r2SCAN+rVV10 gives an m-HfO2 (-111) slab in vacuum (P21/c, 4 cation layers) (before adsorption) (remark: the same calculation in HSE06 missed its lab check; the k-mesh can miss a band edge) a bulk-referenced ionization potential (average of the two surfaces) of 7.28 eV.

one-shot HSE06 on r2SCAN+rVV10 orbitals and geometries gives an m-Hf0.5Zr0.5O2 (010) slab in vacuum (P21/c, 6 cation layers) (alternating Hf/Zr planes, under -1.5% in-plane biaxial strain, no adsorbates) (remark: this method missed its lab check; the k-mesh can miss a band edge) a bulk-based ionization potential (IP) of the surface with higher E_vac of 9.08 eV and an ionisation energy I from bulk Ev at the face with lower E_vac of 9.05 eV.

r2SCAN+rVV10 predicts that a free-standing (111) film of 5 cation layers cut from polar orthorhombic (Pca21) ZrO2 (polar axis c, 1×2 cell, with 3 × (F⁻ added on the positive face and O replaced by F on the negative face) per 92 Å² cell) (remark: the same calculation in HSE06 missed its lab check; the k-mesh can miss a band edge) has a bulk-based ionization potential (IP) of the positive polar face of 7.11 eV and an E_vac − E_VBM(bulk) at the negative polar surface of 6.72 eV.